First-principles data

the aqueous equilibrium [Zr(C2H5NO2)(OH)2(H2O)4]²⁺ ⇌ [Zr(C2H4NO2)(OH)2(H2O)3]⁺ + H2O + H⁺, ligand, in any protonation state: glycinate by LC-ωPBE-D3(BJ)/SMD//B3LYP-D4 with no outer waters and a literature proton hydration energy (remark: the same calculation in ωB97M-V/SMD missed its lab check; the method's mean absolute error on like measurements is 4.1 log units) → pKa at 25 °C -0.7
hydroxylated α-cristobalite SiO₂(101) (single silanols, 4.9 OH/nm²), band of the antisymmetric Hf-Cl stretch of Cl bonded to Hf (one mode per cell) at the reacting site after the step Zr-O-H* + HfCl4 → Zr-O-HfCl3* + HCl (earlier: ZrCl4 binds at O-H and loses Cl as HCl, then H2O replaces the grafted group's Cl with OH, releasing HCl (three times)), 1.6 nm² supercell by GGA-PBEsol (remark: not checked against measurements; the product may have lower forms; less sure, as it couples to atoms that were held; rough, from few k-points) → infrared intensity (per cell, summed over both in-plane directions) 91 km/mol
OsAl [Pm-3m], free-standing (110) slab, 0.42 nm thick,, 2-layer slab by r²SCAN (remark: this method missed its lab check on elements' work functions) → work function 4.76 eV
Si–O bond cleavage in Si(OH)₃-OSiH₃ (a cluster model of SiO₂) by H₃PO₄ in aqueous solution, 1 M etchant, 4 more waters treated explicitly, associative channel, distinct from the lowest-lying path found by ωB97M-V/SMD//B3LYP-D4 (remark: this method missed its lab check) → Gibbs energy barrier at 25 °C (largest rise from the reactants or any minimum reached first) 75.6 kJ/mol
bare (0001) surface of α-Al₂O₃, S atom (bonded to O and Al of the surface) of adsorbed atomic S, adsorbate coverage of 0.73 per nm² by PBEsol ΔSCF on r²SCAN+rVV10 geometries (remark: its lab check passed, but had no case like this; less sure, as electrons probably drifted into a level that the hole pulls down) → core-level S 2p3/2 binding energy (from the vacuum level of the adsorbate-free surface, calibrated to one measured line) 167.71 eV
Hf(CH₃O)₃F + CH₃OH → Hf(CH₃O)₄ + HF (gas-phase protonolysis) by r²SCAN-D4//ωB97X-D3(BJ) (remark: the same calculation in ωB97M-V missed its lab check on transition metals' reaction enthalpies) → reaction enthalpy at 298 K 51.2 kJ/mol
amorphous phase of In-Ga-Zn-O with 5:1:3 cation stoichiometry, 96 O atoms, defect-free, melt-quenched sample 6 by r²SCAN (remark: not checked against measurements; a learned potential made the glass) → mean initial-state O 1s binding-energy shift (of the 3 bonded to 2 In and 1 Ga, relative to the mean of all) 0.09 eV, mean initial-state O 1s binding-energy shift (of the 4 bonded to 2 In, 1 Ga and 1 Zn, relative to the mean of all) 0.17 eV, mean initial-state O 1s binding-energy shift (of the 6 bonded to 2 In and 1 Zn, relative to the mean of all) -0.25 eV, mean initial-state O 1s binding-energy shift (of the 16 bonded to 2 In and 2 Zn, relative to the mean of all) 0.02 eV, mean initial-state O 1s binding-energy shift (of the 7 bonded to 3 In, relative to the mean of all) -0.35 eV, mean initial-state O 1s binding-energy shift (of the 6 bonded to 3 In and 1 Ga, relative to the mean of all) 0.06 eV
near-interface H interstitial in GeO₂/Ge(001), 2.5 Å into the Ge from interface 2, bonded to 1 O at charge +1, bonded to 1 Ge at charge -1, Fermi level at the VBM of Ge, against H2 molecules by HISS (remark: one site in one model; includes a wider rearrangement of the stack; not converged with the cell's size; its depth differs with its charge; not checked against measurements) → formation energy (charge +1) 1.00 eV
HfZrO₄ [Pc], Al–Ti complex (Al(Hf)–Ti(Hf)), ordered alloy, lowest-energy configuration for each charge state by DD-r²SCAN (remark: the supercell may bias an open shell's anisotropy; not checked against measurements) → slope of the formation energy with tensile biaxial strain in the (001) plane (charge -2, Fermi level at the valence band top) -13 meV/%, slope of the formation energy with tensile strain under uniaxial stress along [100] (charge -2, Fermi level at the valence band top) -10 meV/%
Mn diffusion along the symmetrical [1-10] tilt boundary (Σ = 3, (111) boundary plane) in body-centred cubic Mo by RPBE (remark: the same calculation in r2SCAN missed its lab check) → activation energy including any defect formation (along [1-10]) 2.10 eV, activation energy including any defect formation (along [11-2]) 2.10 eV, activation energy in the easiest direction minus the bulk's -1.73 eV, activation energy in the easiest direction minus the bulk's, plus the segregation energy -2.56 eV
BiSbTe3 [P2/m], Li on Bi's site, an ordered alloy, with the pure elements as reservoirs by r²SCAN+rVV10 with HSE06 band edges (remark: an unsure finite-size correction; not checked against measurements) → formation energy with Fermi level in mid gap -1.13 eV, most stable charge with Fermi level in mid gap -2 e
MgO [Fm-3m], N on O's site next to Na on Mg's site, charge 0, spin 1, about C2v symmetry, nucleus: O with 6 Mg at 2.09 to 2.13 Å, 2.92 Å from the atom with the most spin, mean of 4 alike by r²SCAN on HSE06 geometries (remark: in a test radical the isotropic part was over 25% off the all-electron value) → isotropic ¹⁷O hyperfine coupling a -3.49 MHz, axial ¹⁷O hyperfine coupling b (A∥ = a + 2b) -3.73 MHz
monoclinic HfO₂ [P2₁/c], vacancy–H complex (V(O)–Hᵢ), oxygen site having 3 hafnium neighbours, mean distance 2.08 Å, excess of spin-up over spin-down worth 1 μB at charge 0 and 0 μB at charge -1, charge -1 relaxed to a metastable form by DD-r²SCAN + one-dimensional multiphonon theory with HSE06 coupling (remark: one charge is never the lowest (negative U); one vibration describes it poorly; other routes probably dominate; such values missed their lab check badly, and real capture can be far faster) → direct multiphonon capture cross-section at 300 K (electron capture at charge 0) 5e-16 cm²
outward fluorine transport at the (10-10)-oriented ruthenium surface, 1.4 × 10¹⁴ F atoms/cm², migration from the most favorable site 2.15–4.3 Å deep to the most favorable one no deeper than 2.15 Å by rev-vdW-DF2 + harmonic transition-state theory (remark: not checked against measurements) → log10 of the rate constant in s⁻¹ (200 °C) 3.2, log10 of the rate constant in s⁻¹ (300 °C) 4.9, log10 of the rate constant in s⁻¹ (400 °C) 6.1
N on O's site near the interface of amorphous SiO₂ on amorphous InGaZnO₄ (model 2), 6.4 Å from interface 1 on the amorphous InGaZnO₄ side by TASK (remark: one site in one model; shallow levels aren't counted; includes a wider rearrangement of the stack; a more oxidized form may be more stable) → stable charge with the Fermi level at the VBM of amorphous InGaZnO4 5 e
amorphous SiOCN with 11 at.% H (Si₄₀O₄₀N₁₈C₁₀H₁₄ model), reaction Si-O + CH3OH → Si-OCH3 + H-O of one molecule with one Si-O bond, for one 1.63 Å Si–O bond chosen for its low-energy transition state, attacked Si coordinated by 4 O, leaving O by 2 Si, Si–O–Si angle 156° by rev-vdW-DF2 on r²SCAN+rVV10 geometries (remark: barely checked against measurements; the glass is a bond-switching model; probably about 0.2 eV too low, to judge by coupled cluster on molecules) → transition-state energy (relative to the free gas and the empty glass) 0.17 eV, activation barrier (from the molecule's lowest state beside the bond) 0.97 eV
reaction Co(iPr-amd)2* → Co(CH3CH(CH2)NC(CH3)NCH(CH3)CH3)(iPr-amd)* + H* on Co/Si-terminated CoSi(100) precovered with 5.1 Cl per nm², 1.56 nm² cell, iPr-amd: N,N'-diisopropylacetamidinate by optB88-vdW//rev-vdW-DF2 (remark: the same calculation in rev-vdW-DF2 missed its lab check on clean surfaces' barriers; the surface itself rearranges; the layer rearranges into a higher form than its reference, and a lower one may exist; the clean surface was searched harder than the layer; it binds differently on the clean surface) → energy of the transition state less that on the clean surface, both relative to the gas 3.21 eV
A-type La₂O₃, Sn-for-La substitution (Sn(La)), total magnetization (μB): 1 for q = 0, 0 for q = -1 by r²SCAN (remark: one charge is never the lowest (negative U); the host also self-traps holes; such barriers missed their lab check, and real ones can be far lower) → Marcus capture barrier (hole capture at charge -1) 0.17 eV
SiCl₄(ads) on Si-terminated t-MoSi₂(112) (Mo precoverage = 19.4 nm⁻²), 1.24 nm² surface supercell by r²SCAN+rVV10//rev-vdW-DF2 (remark: the same calculation in rev-vdW-DF2 missed its lab check on clean surfaces; an adsorbed state may be short-lived; it may split as it lands; it binds differently on the clean surface) → change in adsorption energy from the clean surface (positive if weaker) -0.72 eV
polar Pca2₁ phase of HfO₂ with 12.5 cat.% La and compensating vacancies on 3.12% of O sites, (111) film, 0% biaxial strain, one Hf₂₈La₄O₆₂ SQS, lowest-barrier unconstrained switching path found, 32 f.u. by r²SCAN+rVV10 → volume per cation site (at the transition state) 34.93 Å³, calculated band gap (at the transition state) 4.21 eV
(100) surface of Si₀.₅Ge₀.₅ with each dimer capped by OH at silicon and H at germanium, the groups alternating sides along the row, Ti atom (in C6H18N3Ti; bonded to 3 N, and to O of the surface) of the adsorbed product of the step O-H* + Ti(NMe2)4 → O-Ti(NMe2)3* + HNMe2, adsorbate coverage of 0.82 per nm² by r²SCAN ΔSCF on r²SCAN+rVV10 geometries (remark: not checked against measurements; one random arrangement of the alloy; the product may have lower forms; less sure, as electrons probably drifted into a level that the hole pulls down; less sure for a transition metal in a compound) → core-level Ti 2p3/2 binding-energy shift (relative to Ti bonded to 4 N in gaseous Ti(NMe2)4) -0.45 eV, final-state (screening) part of the Ti 2p3/2 shift (relative to Ti bonded to 4 N in gaseous Ti(NMe2)4) -1.10 eV
beta-Si₃N₄, Cd-for-Si substitution (Cd(Si)), charge -1, spin 1/2, about Cs symmetry, nucleus: Si with 4 N at 1.72 to 1.73 Å, 1.73 Å from the atom with the most spin, the higher in isotropic coupling's size of 2 such by r²SCAN on HSE06 geometries (remark: the isotropic part lacks core polarization) → isotropic ²⁹Si hyperfine coupling a 28.9 MHz, axial ²⁹Si hyperfine coupling b (A∥ = a + 2b) 0.11 MHz
TiSi [Pnma], Os-for-Si substitution (Os(Si)), chemical potentials bounded by the elemental phases or spontaneous vacancy formation, competing compounds not considered by RPBE on r²SCAN geometries (remark: not checked against measurements) → solution energy (Ti-rich, Os from bulk Os) 0.15 eV, solution energy (Si-rich, Os from bulk Os) 1.63 eV
bond scission step AlH(CH₃)₂* → Al(CH₃)₂* + H* on the Al/Ir-terminated (110) facet of IrAl at an initial coverage of 7.8 Cl* per nm², 1.02 nm² surface supercell by optB88-vdW//rev-vdW-DF2 (remark: the same calculation in rev-vdW-DF2 missed its lab check on clean surfaces' barriers; an adsorbed state may be short-lived; it may split as it lands; the saddle has no imaginary mode on a rigid slab; the layer rearranges into a higher form than its reference, and a lower one may exist; the saddle is mainly another motion than the bond's breaking) → activation barrier from the adsorbed reactant 0.14 eV